Simulation summary

Q: What does r2SCAN give for monoclinic FePt₃Al (space group C2/c, #15)?
A: The C11 is 330 GPa, the C12 is 179 GPa, the C13 is 149 GPa, the C22 is 283 GPa, the C23 is 161 GPa and the C33 is 352 GPa.

Task: estimate the r2SCAN + spin-orbit coupling result for monoclinic Ga₂(HPO₃)₃·4H₂O (space group P2₁, #4).
Answer: SOC-corrected r2SCAN band gap 6.25 eV